Simulation summary

dihafnium nitride [P-3m1, #164] / HSEsol / cell volume per atom: 15 Å^3/atom